Computed values

1. lithium aluminum sulfide (LiAlS2) (P3m1, No. 156), (11-20) face, 11.3 Å thin film: rev-vdW-DF2 ionization energy 6.20 eV
2. gold cobalt arsenide (AuCoAs2) (P-3m1, No. 164), neutral gold antisite on the cobalt site (AuCo), 36-atom supercell, elemental reference states: rSCAN (remark: doubtful: it includes the strain energy of another functional's geometry) E_f 0.98 eV
3. ordered Ge0.5Si0.5O2 (Cc, No. 9), aluminum-for-silicon substitution (AlSi), dopant: Al, 16.7%: PBE cell spin magnetic moment 1 μB, largest atomic spin magnetic moment 0.219 μB
4. fluorite-type Al2Cu (Fm-3m), neutral C interstitial, 24-atom cell: LDA density of states within about 0.4 eV of the Fermi energy 0.287 states/eV per atom